{"compound": "amorphous SiO2 with 4.1 OH groups/nm²", "system": "surface O atom (bonded to Si, and to Al of the adsorbate; 2.2 Å below the adsorbate-free surface's top heavy atom) beside reacted AlHMe2 (split into C2H6Al (on O) and H (on Si)), adsorbate coverage of 0.69 per nm²", "method": "PBEsol ΔSCF on r2SCAN+rVV10 geometries", "remark": "its lab check passed, but had no case like this; one small patch, and a learned potential made the glass; the surface is metastable, as it has a lower form; other products may be lower", "core-level O 1s binding energy (from the vacuum level of the adsorbate-free surface, calibrated to one measured line) [eV]": 536.81, "core-level O 1s binding-energy shift (relative to the substrate's own line) [eV]": -1.35}